With DFT (PBEsol), we obtain for S substituting for Se in a sheet of TeSe2 (1 in 24) an electron affinity of 5.1 eV.

With DFT (r2SCAN), we obtain for a (001) slab of CsAuSe3 (C2/c, no. 15) (film thickness 14.1 Å) an electron affinity of 3.3 eV.

Calculations on a (100) slab of NaLiZnO2 (C2/m, no. 12) (film thickness 10.5 Å) with DFT (r2SCAN) yield an electron affinity of 1.8 eV.

With DFT (r2SCAN), we obtain for a (110) slab of chalcopyrite CdSiSb2 (film thickness 4.5 Å) an electron affinity of 4.4 eV.

Calculations on a two-dimensional structure of Mo3S2Se3Te (Cm, no. 8) (1-layer) with r2SCAN+D3(BJ)-ATM+SOC (remark: doubtful) yield an electron affinity of 3.7 eV.

Calculations on a (11-20) slab of BaIrGaO6 (P312, no. 149) (film thickness 10.4 Å) with hybrid DFT (HSE06) yield an electron affinity of 5.8 eV.

Calculations on a (010) slab of Sr2ZrO4 (Pbam, no. 55) (film thickness 15.3 Å) with DFT (r2SCAN) yield an electron affinity of 1.0 eV.

Calculations on a sheet of SnB2O3F2 (P31m) (2 layers) with r2SCAN+rVV10 (remark: doubtful) yield an electron affinity of 10.3 eV.

With hybrid DFT (HSE06), we obtain for the (100) surface of K2PtSb2 (Cmcm) (13.8 Å film) an electron affinity of 2.1 eV.

With rVV10, we obtain for a sheet of SnZnSSe (P3m1) (1 layer) (remark: doubtful) an electron affinity of 4.2 eV.

Calculations on a two-dimensional structure of thiodithiazyl dichloride (P2_1, no. 4) (2-layer) with TASK (remark: doubtful) yield an electron affinity of 4.1 eV.

With DFT-LDA, we obtain for the (101) surface of Li4SSe (P4/mmm) (16.7 Å film) an electron affinity of 1.7 eV.

With TASK, we obtain for a (110) slab of zinc molybdate (P2/c, no. 13) (film thickness 10.8 Å) an electron affinity of 5.2 eV.

Calculations on the (010) surface of Mg2GeO4 (Pbam) (9.0 Å film) with DFT (PBEsol) yield an electron affinity of 3.3 eV.

Calculations on a sheet of TlGeF2Br (P21/m) (2 layers) with rVV10 (remark: doubtful: the cell may not be fully relaxed) yield an electron affinity of 3.4 eV.

Calculations on the (001) surface of FrCdI3 (C2/m) (18.2 Å film) with HSE03 yield an electron affinity of 2.7 eV.

Calculations on a (010) slab of BaLaCuS3 (P2_1/m, no. 11) (film thickness 4.1 Å) with hybrid DFT (HSE06) yield an electron affinity of 2.2 eV.

With DFT (r2SCAN), we obtain for a (11-20) slab of In3AlO6 (P-6m2, no. 187) (film thickness 5.1 Å) an electron affinity of 4.5 eV.

With DFT (PBEsol), we obtain for the (100) surface of K3OBr (P4/mbm) (14.5 Å film) an electron affinity of 0.9 eV.

With MS-B86bl, we obtain for a (010) slab of AuAgBiSe3 (P2_1/m, no. 11) (film thickness 8.2 Å) an electron affinity of 4.1 eV.

Calculations on a (100) slab of BeCu2Br4 (I-42m, no. 121) (film thickness 11.2 Å) with hybrid DFT (HSE06) yield an electron affinity of 3.0 eV.

Calculations on a (001) slab of lanthanum titanium trioxide (C2/m, no. 12) (film thickness 17.5 Å) with DFT (r2SCAN) yield an electron affinity of 2.6 eV.

With hybrid DFT (HSE06), we obtain for a (100) slab of cesium uranate (I4/mmm, no. 139) (film thickness 6.5 Å) an electron affinity of 1.5 eV.

With EV93, we obtain for a (001) slab of YAgSe2 (P2_12_12_1, no. 19) (film thickness 13.6 Å) an electron affinity of 3.9 eV.